Within HSE06 + SOC, Zn0.75Cd0.25S0.8125Se0.1875/Zn0.6875Cd0.3125S on Zn0.6875Cd0.3125S(001) is found to have a conduction band discontinuity ΔEc (positive if higher in the second layer) of -0.050 eV, a valence band discontinuity ΔEv (positive if higher in the first layer) of 0.198 eV, a theoretical energy gap of the first layer of 2.671 eV and a theoretical energy gap of the second layer of 2.819 eV.
Within r2SCAN+rVV10, tetragonal Nb₃Si₂(110) on top of tetragonal Pb₂ZrTiO₆(100) [perovskite (110)] is found to have a smallest cross-interface atomic separation of 1.71 Å and an interface dipole (ID) of 0.56 eV.
Cmcm SrSn(010) on R-3m Ba3As2O8(0001) was studied in r2SCAN+rVV10, where its smallest cross-interface atomic separation equals 2.63 Å and its interface dipole (ID) equals 1.96 eV.
ScIn₃/diamond(100) was studied in r2SCAN with HSE06 band edges (remark: this method failed its lab check), where its Schottky barrier to the conduction band equals 4.07 eV and its Schottky barrier to the valence band equals 1.22 eV.